First-principles data

## Na2O3Ti (P21/c, #14)
r2SCAN meta-GGA results
net moment: 0.00 μB/atom

## Pd3Si (I4/mcm)
DFT (PBEsol) results
net moment: 0.00 μB/atom

## RbGeICl2 (Cm)
r2SCAN+rVV10 results
net moment: 0.00 μB/atom

## CaTh3As4 (Pm-3m)
r2SCAN meta-GGA results
net moment: 0.00 μB/atom

## beta-Br2Sr
r2SCAN meta-GGA results
net moment: 0.00 μB/atom

## B4NbY (Immm, #71)
r2SCAN meta-GGA results
net moment: 0.00 μB/atom

## AuCsK3Sb (Cmcm, #63)
r2SCAN meta-GGA results
net moment: 0.00 μB/atom

## Br2Ga2Hg3Te5 (Amm2, #38)
vdW-DF-cx results
net moment: 0.00 μB/atom

## delafossite AgLuO2 (R-3m)
r2SCAN+rVV10 results
net moment: 0.00 μB/atom

## AuCuH6Na2 (I4/mmm, #139)
r2SCAN meta-GGA results
net moment: 0.00 μB/atom

## GeO4Si (R-3, #148)
r2SCAN meta-GGA results
net moment: 0.00 μB/atom

## Sr3Ag2Ge2Te (P63/mmc)
r2SCAN meta-GGA results
net moment: 0.00 μB/atom